First-principles data

According to r2SCAN, O substituting for N at the Σ13 (510)[001] symmetric tilt grain boundary in rock-salt TiN (substitutional at the most compressed N site, one solute per 0.91 nm²) (remark: not checked against measurements) has an impurity segregation energy with respect to a substitutional lattice site in bulk TiN (negative if bound) of 0.07 eV.